Crystal	Case	Functional	Remark	Result
intermediate in the gas-phase ligand metathesis Rh(CH2CHCH2)(CO)2 + AlH3 → RhH(CO)2 + AlH2(CH2CHCH2)	spin multiplicity 1, containing both the breaking and the forming bonds	ωB97X-D3(BJ)	-	Rh-C bond length (bond that breaks during the reaction) 2.25 Å; Rh-C Mayer bond order (bond broken by the reaction) 0.79; Al-H bond length (bond that breaks during the reaction) 1.83 Å; Al-H Mayer bond order (bond broken by the reaction) 0.33; Rh-H internuclear distance for the bond formed in going from reactants to products 1.66 Å; Mayer bond order of the Rh–H bond formed in the reaction 0.59
gaseous Rh(C2H4)2	name: bis(ethylene)rhodium	ωB97X-D3(BJ)	-	distance from central Rh to ligand C 2.127 Å; C2H4-Rh-C2H4 angle 180 degrees
transition state of the gas-phase ligand exchange RhCp(CO)2 + AlCl3 → RhCl(CO)2 + AlCpCl2	spin multiplicity 1, reaction step 1/2	ωB97X-D3(BJ)	-	Rh-C bond length (bond that breaks during the reaction) 2.22 Å; Rh-C Mayer bond order (bond broken by the reaction) 1.19; Al-Cl bond length (bond that breaks during the reaction) 2.16 Å; Al-Cl Mayer bond order (bond broken by the reaction) 0.88; Rh-Cl internuclear distance for the bond formed in going from reactants to products 2.88 Å; Mayer bond order of the Rh–Cl bond formed in the reaction 0.26
the transition state of the gas-phase ligand exchange Rh(C2H4)2Cp + Al(CH3)3 → Rh(C2H4)2(CH3) + Al(CH3)2Cp	singlet path, step 2 of 2	ωB97X-D3(BJ)	-	Rh-C bond length (bond that breaks during the reaction) 2.29 Å; Rh-C Mayer bond order (bond broken by the reaction) 0.87; Al-C bond length (bond that breaks during the reaction) 2.51 Å; Al-C Mayer bond order (bond broken by the reaction) 0.17; Rh-C internuclear distance for the bond formed in going from reactants to products 2.07 Å; Mayer bond order of the Rh–C bond formed in the reaction 0.94
reactant complex (RC) for the ligand-exchange reaction Rh(CH2CHCH2)(CO)2 + Si2H6 → RhH(CO)2 + CH2CHCH2SiH2SiH3 in the gas phase	multiplicity: singlet	ωB97X-D3(BJ)	-	Rh-C bond length (bond that breaks during the reaction) 2.16 Å; Rh-C Mayer bond order (bond broken by the reaction) 1.59; Si-H bond length (bond that breaks during the reaction) 1.49 Å; Si-H Mayer bond order (bond broken by the reaction) 0.94; Rh-H internuclear distance for the bond formed in going from reactants to products 3.20 Å; Mayer bond order of the Rh–H bond formed in the reaction 0.00
the product complex of the gas-phase protolysis Rh(C2H4)2Cp + N2H4 → Rh(NH2NH)(C2H4)2 + CpH	singlet	ωB97X-D3(BJ)	-	Rh-C bond length (bond that breaks during the reaction) 2.18 Å; Rh-C Mayer bond order (bond broken by the reaction) 1.18; H-N bond length (bond that breaks during the reaction) 2.83 Å; H-N Mayer bond order (bond broken by the reaction) 0.00; Rh-N internuclear distance for the bond formed in going from reactants to products 2.01 Å; Mayer bond order of the Rh–N bond formed in the reaction 1.22
an intermediate of the gas-phase ligand exchange Rh(CH2CHCH2)3 + AlH3 → RhH(CH2CHCH2)2 + AlH2(CH2CHCH2)	singlet, with both the old and the new bonds	ωB97X-D3(BJ)	-	Rh-C bond length (bond that breaks during the reaction) 2.34 Å; Rh-C Mayer bond order (bond broken by the reaction) 0.72; Al-H bond length (bond that breaks during the reaction) 1.75 Å; Al-H Mayer bond order (bond broken by the reaction) 0.40; Rh-H internuclear distance for the bond formed in going from reactants to products 1.65 Å; Mayer bond order of the Rh–H bond formed in the reaction 0.52
product complex for the gas-phase ligand-exchange reaction Rh(CH2CHCH2)3 + AlI3 → Rh(CH2CHCH2)2I + Al(CH2CHCH2)I2	multiplicity: singlet	ωB97X-D3(BJ)	-	Rh-C bond length (bond that breaks during the reaction) 5.18 Å; Rh-C Mayer bond order (bond broken by the reaction) 0.00; Al-I bond length (bond that breaks during the reaction) 2.58 Å; Al-I Mayer bond order (bond broken by the reaction) 0.72; Rh-I internuclear distance for the bond formed in going from reactants to products 2.74 Å; Mayer bond order of the Rh–I bond formed in the reaction 0.54
gas-phase protolysis Rh(C2H4)2Cp + HI → Rh(C2H4)2I + CpH	-	ωB97X-D3(BJ)	-	length of the reacting Rh–C bond in the first reactant 2.20 Å; MBO of the reacting Rh–C bond in reactant 1 1.83; q(Rh) (Hirshfeld, reactant 1) 0.37 e; r(H-I) for the reacting bond of reactant 2 1.61 Å; Mayer bond order of the second reactant's reacting hydrogen–iodine bond 0.99
gaseous Rh(C2H4)2⁺	singlet, cation of: bis(ethylene)rhodium	ωB97X-D3(BJ)	a ground state's spin is unsure	distance from central Rh to ligand C 2.064 Å; C2H4-Rh-C2H4 angle 99 degrees
product complex (PC) for Rh(CH2CHCH2)(CO)2 + HI → RhI(CO)2 + CH3CHCH2 (protolysis, gas phase)	multiplicity: singlet	ωB97X-D3(BJ)	-	Rh-C bond length (bond that breaks during the reaction) 2.29 Å; Rh-C Mayer bond order (bond broken by the reaction) 0.83; H-I bond length (bond that breaks during the reaction) 4.78 Å; H-I Mayer bond order (bond broken by the reaction) 0.00; Rh-I internuclear distance for the bond formed in going from reactants to products 2.61 Å; Mayer bond order of the Rh–I bond formed in the reaction 0.77
reactant complex of the gas-phase ligand exchange Rh(cod)Cp + AlCl3 → Rh(cod)Cl + AlCpCl2	singlet; cod: 1,5-cyclooctadiene	ωB97X-D3(BJ)	-	Rh-C bond length (bond that breaks during the reaction) 2.21 Å; Rh-C Mayer bond order (bond broken by the reaction) 1.66; Al-Cl bond length (bond that breaks during the reaction) 2.11 Å; Al-Cl Mayer bond order (bond broken by the reaction) 1.14; Rh-Cl internuclear distance for the bond formed in going from reactants to products 5.18 Å; Mayer bond order of the Rh–Cl bond formed in the reaction 0.00
intermediate in the gas-phase ligand metathesis Rh(CH2CHCH2)(CO)2 + Al(CH3)3 → Rh(CH3)(CO)2 + Al(CH2CHCH2)(CH3)2	spin multiplicity 1, containing both the breaking and the forming bonds	ωB97X-D3(BJ)	-	Rh-C bond length (bond that breaks during the reaction) 2.23 Å; Rh-C Mayer bond order (bond broken by the reaction) 0.79; Al-C bond length (bond that breaks during the reaction) 2.34 Å; Al-C Mayer bond order (bond broken by the reaction) 0.35; Rh-C internuclear distance for the bond formed in going from reactants to products 2.14 Å; Mayer bond order of the Rh–C bond formed in the reaction 0.70
the transition state of the gas-phase ligand exchange Rh(CH2CHCH2)3 + Al(C2H5)3 → Rh(CH2CHCH2)2(C2H5) + Al(CH2CHCH2)(C2H5)2	singlet path, step 1 of 2	ωB97X-D3(BJ)	-	Rh-C bond length (bond that breaks during the reaction) 2.31 Å; Rh-C Mayer bond order (bond broken by the reaction) 0.64; Al-C bond length (bond that breaks during the reaction) 2.08 Å; Al-C Mayer bond order (bond broken by the reaction) 0.67; Rh-C internuclear distance for the bond formed in going from reactants to products 2.31 Å; Mayer bond order of the Rh–C bond formed in the reaction 0.47
the transition state of the gas-phase protolysis RhCp(CO)2 + N2H4 → Rh(NH2NH)(CO)2 + CpH	singlet path	ωB97X-D3(BJ)	-	length of the breaking Rh–C bond 2.40 Å; Mayer bond order of the breaking Rh–C bond 0.58; length of the breaking H–N bond 1.74 Å; Mayer bond order of the breaking H–N bond 0.12; Rh-N distance (forming bond) 2.06 Å; forming-bond Rh-N Mayer BO 0.67
the gas-phase ligand exchange Rh(CH2CHCH2)3 + BCl3 → Rh(CH2CHCH2)2Cl + BCl2CH2CHCH2	-	ωB97X-D3(BJ)	-	length of the reacting Rh–C bond in the first reactant 2.13 Å; MBO of the reacting Rh–C bond in reactant 1 1.77; q(Rh) (Hirshfeld, reactant 1) 0.39 e; r(B-Cl) for the reacting bond of reactant 2 1.74 Å; Mayer bond order of the second reactant's reacting boron–chlorine bond 1.33; Hirshfeld (stockholder) charge of boron in the second reactant 0.16 e